Computed values

We ran MACE-MPA-0 (machine-learned potential) on VMnGa (110) [I4mm] (thickness t = 12.6 Å) and found that its surface energy is 1.83 J/m².
We ran PET-MAD-S 1.6+D3(BJ) (machine-learned potential) on FrLuSe$_{2}$ (11-20) [R-3m] (thickness t = 6.2 Å) and found that its surface energy is 0.65 J/m².
We ran PBEsol on the (11-20) surface of CaLaPt4In2 [P-6m2] (11.5 Å film) and found that its surface energy is 1.13 J/m².
When BaIrGa$_{2}$ (10-10) [P6$_{3}$/mmc] (thickness t = 11.1 Å) is calculated with r2SCAN, the surface energy is 0.99 J/m².
When the (110) surface of Au2Al [Fm-3m] (17.0 Å film) is calculated with optPBE-vdW (remark: doubtful: it includes the strain energy of another functional's geometry), the surface energy is 0.91 J/m².
We ran MACE-MPA-0 (machine-learned potential) on the (100) face of kullerudite (NiSe$_{2}$) (thickness t = 9.7 Å) and found that its surface energy is 0.64 J/m².
When TiRh$_{6}$Al$_{5}$ (010) [Cmmm] (thickness t = 6.3 Å) is calculated with PET-MAD-S 1.6 (machine-learned potential), the surface energy is 1.92 J/m².
When VTaO$_{4}$ (010) [P2$_{1}$/c] (thickness t = 4.7 Å) is calculated with MACE-MPA-0 (machine-learned potential), the surface energy is 1.03 J/m².
When TiNbMo$_{4}$Ru$_{2}$ (10-10) [R-3m] (thickness t = 3.8 Å) is calculated with HSE12s (remark: doubtful: it includes the strain energy of another functional's geometry), the surface energy is 2.62 J/m².
When AuBiTe (001) [P2$_{1}$3] (thickness t = 10.3 Å) is calculated with PET-OMat-S (machine-learned potential), the surface energy is 0.20 J/m².
When NaNiO$_{2}$ (100) [Pmmn] (thickness t = 8.4 Å) is calculated with r2SCAN, the surface energy is 1.85 J/m².
We ran HSE06 on Ir$_{2}$PdSi$_{2}$ (100) [P4/mbm] (thickness t = 14.0 Å) (remark: doubtful: it includes the strain energy of another functional's geometry) and found that its surface energy is 2.33 J/m².
When the (110) surface of InGaP2 [Pmc21] (10.3 Å film) is calculated with r2SCAN, the surface energy is 0.67 J/m².
When MgScZrIr (110) [F-43m] (thickness t = 9.4 Å) is calculated with r2SCAN+D3(BJ)-ATM, the surface energy is 1.47 J/m².
When LaRh$_{2}$Zn$_{5}$ (010) [Immm] (thickness t = 11.2 Å) is calculated with HSEsol (remark: doubtful: it includes the strain energy of another functional's geometry), the surface energy is 1.16 J/m².
We ran PBEsol on LuPb$_{2}$ (100) [I4/mmm] (thickness t = 5.8 Å) and found that its surface energy is 0.82 J/m².
We ran HSE06 on the (001) surface of Ca2AgGaN [P21/m] (14.7 Å film) (remark: doubtful: it includes the strain energy of another functional's geometry) and found that its surface energy is 0.55 J/m².
We ran SevenNet-0 (machine-learned potential) on CrNi$_{4}$ (110) [I4/m] (thickness t = 11.7 Å) and found that its surface energy is 2.28 J/m².
We ran r2SCAN on BaSrPtZn (11-20) [R3m] (thickness t = 8.9 Å) and found that its surface energy is 0.56 J/m².
We ran SevenNet-l3i5 (machine-learned potential) on the (010) surface of Nb5Ge [Cmmm] (6.8 Å film) and found that its surface energy is 2.17 J/m².
When Ni$_{2}$SeTe$_{2}$ (010) [P-1] (thickness t = 10.6 Å) is calculated with r2SCAN, the surface energy is 0.61 J/m².
We ran HSE06 on SnSi$_{3}$C$_{2}$Ge$_{2}$ (110) [Fmm2] (thickness t = 4.9 Å) (remark: doubtful: it includes the strain energy of another functional's geometry) and found that its surface energy is 0.54 J/m².
When the (10-10) surface of Ca4Pt3Ag [R-3m] (4.3 Å film) is calculated with PBEsol, the surface energy is 0.92 J/m².
We ran r2SCAN+SOC on the (110) surface of CrTaC2 [P4/mmm] (8.6 Å film) (remark: doubtful: it includes the strain energy of another functional's geometry) and found that its surface energy is 1.77 J/m².
When Zr$_{2}$RuGe$_{2}$ (100) [P4/mbm] (thickness t = 12.9 Å) is calculated with r2SCAN+D3(BJ), the surface energy is 2.34 J/m².
When the (010) surface of NaCoNi2O6 [C2/m] (12.5 Å film) is calculated with HSE06, the surface energy is 1.37 J/m².
We ran EAM (force field) on Co$_{2}$Ni (001) [I4$_{1}$/amd] (thickness t = 10.3 Å) and found that its surface energy is 1.99 J/m².
We ran OFR2 on Ni$_{2}$Se$_{3}$ (10-11) [R-3c] (thickness t = 10.0 Å) (remark: doubtful: it includes the strain energy of another functional's geometry) and found that its surface energy is 0.68 J/m².
We ran HSE06 on AlTiSiN (11-20) [P6$_{3}$mc] (thickness t = 5.7 Å) (remark: doubtful: it includes the strain energy of another functional's geometry) and found that its surface energy is 0.63 J/m².
We ran rev-vdW-DF2 on Cs$_{2}$TcBr$_{4}$I$_{2}$ (100) [I4/mmm] (thickness t = 7.8 Å) (remark: doubtful: it includes the strain energy of another functional's geometry) and found that its surface energy is 0.20 J/m².
When Sr$_{3}$InAlSi$_{2}$ (100) [Imm2] (thickness t = 8.5 Å) is calculated with PET-MAD-S 1.6 (machine-learned potential), the surface energy is 0.93 J/m².
When Ti$_{2}$NiAl (100) [I4/mmm] (thickness t = 10.3 Å) is calculated with HSE06 (remark: doubtful: it includes the strain energy of another functional's geometry), the surface energy is 1.92 J/m².